Computed values

According to PBE0-D3(BJ)//ωB97X-D3(BJ), the gas-phase dissociative electron attachment e⁻ + PMe2(NHMe) → PMe2 + NHMe⁻ (remark: not checked against measurements) has a 0 K thermochemical limit for the reaction of 2.79 eV.
At the r2SCAN level, an In atom (bonded to 5 O; 2.94 Å from the defect) at interstitial H (charge +1; as a hydroxyl; nearest metals In at 2.6 Å, In at 2.7 Å, In at 2.8 Å, In at 2.9 Å and In at 3.1 Å) in amorphous In2O3 (remark: such values missed their lab check, which had only other elements; a learned potential made the glass) shows a ¹¹⁵In NQCC (C_Q) of 263 MHz and an EFG tensor asymmetry of 0.07.
According to r2SCAN+rVV10, the band of the bend of NH bonded to Hf and Si (one mode per cell) at the reacting site after the step N-H* + Hf(MeCp)2Me(OMe) → N-Hf(MeCp)2(OMe)* + CH4 on β-phase Si3N4 (0001) surface with areal densities of 6.0 NH2/nm² and 6.0 NH/nm² (1.5 nm² surface cell) (remark: the product may have lower forms) has a band composition (share of the assigned motion) of 77 %.
According to RPBE//rev-vdW-DF2, HF(ads) → F(ads) + H(ads) on Mo(110) with 7.1 F atoms per nm² preadsorbed (supercell area of 1.12 nm²) (remark: not checked against measurements; the layer rearranges into a higher form than its reference, and a lower one may exist; an adsorbed state may be short-lived) has a reaction energy E_rxn, non-interacting separate adsorbates of -0.97 eV.
According to rev-vdW-DF2, Ir(acac)(CO)2 adsorbed on Ir(111) precovered with 1.2 acac per nm² (1.61 nm² cell, acac: acetylacetonate) has a shortest bond from adsorbate Ir to surface Ir of 2.58 Å, a shortest C–Ir bond length between adsorbate and surface of 1.95 Å, a maximum C-C bond length within the adsorbate of 1.50 Å, an adsorbate Ir–O bond length of 2.05 Å, a maximum C-O bond length within the adsorbate of 1.29 Å and an adsorbate Ir–C bond length of 2.06 Å.
At the ωB97M-V/SMD//B3LYP-D4 with no outer waters level, the neutral complex [WO(C2H2O3)(OH)2(H2O)] in water (distorted octahedral, singlet, ligand bound by 1 alcohol O and 1 carboxyl O; ligand, in any protonation state: glycolate) shows a Wiberg bond order from W to the ligand's alcohol O of 0.82, a Wiberg bond index between W and the carboxyl O of the ligand of 0.51, a WBI(W–O_oxo) of 1.80, a W–OH Wiberg bond index (min) of 0.89, a largest Wiberg index between tungsten and any coordinated OH⁻ of 0.91 and a tungsten–water Wiberg bond order (WBO) of 0.19.
According to RPBE on r2SCAN geometries, Cu substituting for Ru at the (112) antiphase boundary in ruthenium monoaluminide (RuAl) (space group Pm-3m) (R = 1/2[11-1], after in-plane sliding away from the ideal structure) (remark: not checked against measurements) has an E_seg at the site nearest the fault plane, negative for binding of 0.139 eV.
According to r2SCAN+rVV10 on r2SCAN geometries, an extra Sn atom in amorphous AlN (mean over cells' lowest sites) (remark: not checked against measurements; a learned potential made the glass; a charge between them is left out, as it didn't stay on the guest) has a (4+/2+) CTL above the VBM of 0.28 eV.